First-principles data

FeMnF<sub>4</sub> (space group No. 30) / r2SCAN+U / mean Bader atomic volume of manganese: 10.1 Å3 / mean Bader atomic volume of iron: 9.8 Å3 / mean Bader atomic volume of fluorine: 13.9 Å3
EuBiO2(NO3) (space group Cm) / DFT-r2SCAN / magnetic moment on the europium atom: 6.49 μ_B
ordered Ta<sub>0.75</sub>Nb<sub>0.25</sub>S<sub>2</sub> (space group No. 166) / r2SCAN+rVV10 / mean Bader atomic volume of tantalum: 12.1 Å3 / mean Bader atomic volume of niobium: 12.2 Å3 / mean Bader atomic volume of sulfur: 23.9 Å3
CaPd2Sb (space group R-3m) / DFT-r2SCAN / interband part of Im ε(ω) at a photon energy of 3 eV: 5.6 / interband part of Im ε(ω) at a photon energy of 5 eV: 6.3
TaTiCa<sub>2</sub>N<sub>4</sub> (space group No. 10) / DFT-r2SCAN / unscreened Drude plasma energy: 4.24 eV / smallest principal value of unscreened ħω_p: 3.92 eV / energy of the lowest plasmon mode: 1.39 eV / onset of interband transitions: 1.41 eV / transparency bandwidth above the plasmon resonance: 0.02 eV / opaque-surface solar absorptance α<sub>sol</sub>: 60 %
MgMnZrS4 (space group Imma) / DFT-r2SCAN / magnetic moment: 0.00 μ_B/atom
double perovskite ReLuBa<sub>2</sub>O<sub>6</sub> / DFT-r2SCAN / volume-normalized absorption cross section of a small nanosphere in water (400–700 nm): 0.37 μm²/μm³ / volume-normalized absorption cross section of a small nanosphere in water (700–1350 nm): 8.9 μm²/μm³
PbSr<sub>2</sub>Ge<sub>2</sub> (space group No. 65) / DFT-r2SCAN / bulk modulus: 41 GPa
Rh<sub>2</sub>Ba<sub>6</sub>Se (space group No. 58) / DFT-r2SCAN / barium 5p occupation number per atom: 6.0 / occupied Ba 5p band center relative to the Fermi level: -14.13 eV / rhodium 4d occupation number per atom: 9.1 / occupied Rh 4d band center relative to the Fermi level: -1.68 eV / selenium 4p occupation number per atom: 5.4 / occupied Se 4p band center relative to the Fermi level: -3.39 eV
Ga<sub>2</sub>Rh<sub>4</sub>NiMg (space group No. 123) / DFT-r2SCAN (remark: metallic, and in good metals electrons carry most of the heat) / B/G: 1.98 / longitudinal sound velocity: 5.78 km/s / transverse sound velocity: 3.18 km/s / average speed of sound: 3.54 km/s / Θ<sub>D</sub>: 443 K / theoretical minimum κ<sub>L</sub>: 1.2 W/(m·K)
RbCeAuSe3 (space group Cmcm) / r2SCAN+rVV10 shifted to the HSE06 gap / long-wavelength refractive index: 2.73 / electronic dielectric constant: 7.47 / refractive index n (λ = 589 nm): 3.47 / zero-frequency electronic birefringence Δn(0): 0.465 / birefringence at 589 nm: 1.352 / photon energy at which the direct absorption coefficient reaches 1 μm⁻¹: 1.79 eV
CuC2O2N2H10Cl2 (space group P-1) / r2SCAN+rVV10 / B/G: 1.76 / longitudinal sound velocity: 4.21 km/s / transverse sound velocity: 2.39 km/s / average speed of sound: 2.66 km/s / Θ<sub>D</sub>: 378 K / theoretical minimum κ<sub>L</sub>: 1.1 W/(m·K)
BeRbH<sub>3</sub> (space group No. 14) / DFT-r2SCAN / CBM effective mass: 0.88 m0
NaNpMo2O8 (space group I-4) / r2SCAN+U / convex hull distance ΔE<sub>hull</sub>: 3 meV per atom / mass density: 5.98 g/cm³
CaGaAs (space group Cmcm) / DFT-r2SCAN / interband part of Im ε(ω) at a photon energy of 3 eV: 19 / interband part of Im ε(ω) at a photon energy of 5 eV: 10
LaCoZn (space group P-62m) / DFT-r2SCAN / atomic volume: 20.2 Å³/atom
ZnAu<sub>5</sub>La<sub>6</sub> (space group No. 71) / DFT-r2SCAN / La 5d projected DOS at the Fermi level (states/eV per La atom): 0.90 / La 4f projected DOS at the Fermi level (states/eV per La atom): 0.12 / Au 5d projected DOS at the Fermi level (states/eV per Au atom): 0.083 / Zn 3d projected DOS at the Fermi level (states/eV per Zn atom): 0.010
NbCoNiZn (space group F-43m) / DFT-r2SCAN / average Nb Bader charge: 1.11 e / average Co Bader charge: -0.45 e / average Ni Bader charge: -0.66 e / average Zn Bader charge: 0.00 e
Ti2Nb5Ru (space group Pbam) / DFT-r2SCAN / unscreened Drude plasma energy: 5.27 eV / smallest principal value of unscreened ħω_p: 4.04 eV / energy of the lowest plasmon mode: 10.72 eV / plasmonic FOM (−Re ε/Im ε) at 633 nm: 0.18 / opaque-surface solar absorptance α<sub>sol</sub>: 33 % / visible light transmission (VLT) through a 10 nm film: 18 %
La2Ni4Ge3Sb (space group P4mm) / DFT-r2SCAN / unscreened Drude plasma energy: 4.25 eV / smallest principal value of unscreened ħω_p: 3.93 eV / energy of the lowest plasmon mode: 14.70 eV / opaque-surface solar absorptance α<sub>sol</sub>: 49 % / visible light transmission (VLT) through a 10 nm film: 36 % / spectral width of the hyperbolic regime: 0.00 eV
Zn<sub>3</sub>CaF<sub>8</sub> (space group No. 8) / DFT-r2SCAN / atomic volume: 13.1 Å³/atom
Zn<sub>2</sub>ScGe (space group No. 123) / DFT-r2SCAN / (ρλ)_max (worst transport axis): 14.6 ×10⁻¹⁶ Ω m²
CuTl<sub>2</sub>LiCl<sub>4</sub> (space group No. 70) / r2SCAN+rVV10 / mean Bader atomic volume of lithium: 3.2 Å3 / mean Bader atomic volume of thallium: 31.0 Å3 / mean Bader atomic volume of copper: 14.0 Å3 / mean Bader atomic volume of chlorine: 29.0 Å3
K3MoF8 (space group C2/c) / r2SCAN+U / formation energy per atom: -2.96 eV per atom
Ga<sub>4</sub>MgY (space group No. 187) / DFT-r2SCAN / Y 4d projected DOS at the Fermi level (states/eV per Y atom): 0.42 / Ga 4s projected DOS at the Fermi level (states/eV per Ga atom): 0.073 / Ga 4p projected DOS at the Fermi level (states/eV per Ga atom): 0.17
FeMo<sub>2</sub>V<sub>3</sub> (space group No. 123) / DFT-r2SCAN / magnetic moment: 0.00 μ_B/atom
Sc3Zn5 (space group I4/mmm) / DFT-r2SCAN / volume-normalized absorption cross section of a small nanosphere in water (400–700 nm): 15 μm²/μm³ / volume-normalized absorption cross section of a small nanosphere in water (700–1350 nm): 6.2 μm²/μm³
FeAgCsF<sub>6</sub> (space group No. 62) / r2SCAN+U / electron effective mass for density of states calculations: 12 m0 / effective density of states in the conduction band at 300 K: 1e+21 per cm³ / spacing of the two lowest conduction bands in the spin channel of the CBM: 0.00 eV / m<sub>h</sub>*: 45 m0 / DOS effective mass m*<sub>DOS</sub> (holes): 16 m0 / N<sub>v</sub> at 300 K: 1.6e+21 per cm³
InAg<sub>2</sub>LiCl<sub>6</sub> (space group No. 146) / DFT-r2SCAN / formation energy per atom: -1.22 eV per atom
SrN<sub>2</sub>I<sub>2</sub> (space group No. 12) / r2SCAN+rVV10 / electron effective mass parallel to the layers: 0.60 m0 / electron effective mass for density of states calculations: 1.9 m0 / effective density of states in the conduction band at 300 K: 6.6e+19 per cm³ / spacing of the two lowest CBs: 0.59 eV / m<sub>h</sub>*: 2.7 m0 / effective hole mass in the layer plane: 1.9 m0
MoLiP<sub>2</sub>O<sub>7</sub> (space group No. 4) / r2SCAN+U / average Li Bader charge: 0.92 e / average Mo Bader charge: 2.12 e / average P Bader charge: 3.89 e / average O Bader charge: -1.55 e
AgLaO<sub>3</sub> (space group No. 167) / DFT-HSE06 / max. abs. magnetic moment per Ag atom (within atomic spheres): 0.54 μ_B